Calculated properties

bare m-HfO2(-111), band of the rock of CH3 bonded to Si (mixed with the antisymmetric Si-C stretch of CH3 bonded to Si; the 3rd highest in wavenumber of 3 such; 3 modes per cell) at the reacting site after the step SiMe3Cl → SiMe3* + Cl*, A_cell = 1.3 nm² / r²SCAN+rVV10 (remark: not checked against measurements; the product may have lower forms) / IR intensity per cell from the dynamic dipole normal to the surface 0.9 km/mol
β-Si3N4(0001) with 6.0 NH2 and 6.0 NH per nm², band of the rock of NH2 bonded to Si (6 modes per cell) at the reacting site before the step N-H* + HfBr4 → N-HfBr3* + HBr, 1.5 nm² cell / PBEsol (remark: not checked against measurements) / IR intensity per cell from the dynamic dipole normal to the surface 9.4 km/mol
α-cristobalite SiO2(101) with 4.9 single silanols per nm², band of the torsion of OH bonded to Si (mixed with the bend of OH bonded to In; one mode per cell) at the reacting site before the step In-O-H* + HfCl4 → In-O-HfCl3* + HCl (earlier: InMe3 binds at O-H and loses Me as CH4, then H2O replaces the grafted group's Me with OH, releasing CH4 (twice)), 1.6 nm² cell / rev-vdW-DF2 (remark: not checked against measurements; less sure, as it couples to atoms that were held) / IR intensity per cell from the dynamic dipole normal to the surface 9.9 km/mol
otherwise H-covered Si(111), band of the Si-Si stretch of SiH3 bonded to Si (mixed with the motion of the slab's own bonds; 2 modes per cell) at the reacting site after the step Si2H6(g) → SiH3* + SiH3* (at two neighbouring top atoms (bare Si and bare Si)), 1.2 nm² cell / r²SCAN+rVV10 (remark: not checked against measurements; the product may have lower forms) / IR intensity per cell from the dynamic dipole normal to the surface 0.0 km/mol
amorphous InGaZnO4 with 6.9 OH/nm², band of the Si-H stretch of SiH2 bonded to N and O (the higher in wavenumber of 2 such; one mode per cell) at the reacting site before the step O-SiH2(NEt2)* + H2O → O-SiH2(OH)* + HNEt2 (earlier: SiH2(NEt2)2 binds at O-H and loses NEt2 as HNEt2), A_cell = 1.2 nm² / PBEsol (remark: not checked against measurements; one small patch, and a learned potential made the glass; rough, from few k-points) / infrared band strength per cell, summed over the two in-plane axes 120 km/mol
hydroxylated α-Al2O3(1-102), with 4.1 terminal OH and 4.1 bridging OH per nm², band of the bend of OH bonded to Al and Hf (the higher in wavenumber of 2 such; one mode per cell) at the reacting site after the step O-H* + HfCl4 → O-HfCl3* + HCl, 1.2 nm² cell / PBEsol (remark: not checked against measurements; the product may have lower forms) / IR intensity per cell from the dynamic dipole normal to the surface 35 km/mol
clean (111) surface of iridium, band of the antisymmetric Mo-F stretch of F bonded to Mo (the lower in wavenumber of 2 such; one mode per cell) at the reacting site after the step MoF6 → MoF5* + F*, A_cell = 1.0 nm² / rev-vdW-DF2 (remark: not checked against measurements; the product may have lower forms) / IR intensity per cell from the dynamic dipole normal to the surface 0.1 km/mol
bare Ru(0001), band of the scissor of CH2 bonded to C and S (one mode per cell) at the reacting site after the step EtSH → SEt* + H* (EtSH dissociates at a bond to H), 1.0 nm² cell / rev-vdW-DF2 (remark: not checked against measurements; the product may have lower forms) / IR intensity per cell from the dynamic dipole normal to the surface 0.5 km/mol
otherwise H-covered Ge(110), band of the S-H stretch of SH bonded to Ge (one mode per cell) at the reacting site after the step H2S(g) → SH* + H* (at two bonded surface atoms (bare Ge and bare Ge)), 1.4 nm² cell / PBEsol (remark: not checked against measurements; the product may have lower forms) / IR intensity per cell from the dynamic dipole normal to the surface 1.4 km/mol
(10-10) face of AlN whose topmost Al atoms each carry one NH2 and whose topmost N atoms each carry one H, band of the scissor of NH2 bonded to Al (the lower in wavenumber of 2 such; 2 modes per cell) at the reacting site after the step N-H* + N-Hf(NH2)3* → (N)2Hf(NH2)2* + NH3 (earlier: HfCl4 binds at N-H and loses Cl as HCl, then NH3 replaces the grafted group's Cl with NH2, releasing HCl (three times)), A_cell = 0.9 nm² / r²SCAN+rVV10 (remark: not checked against measurements; the product may have lower forms) / IR intensity per cell from the dynamic dipole normal to the surface 42 km/mol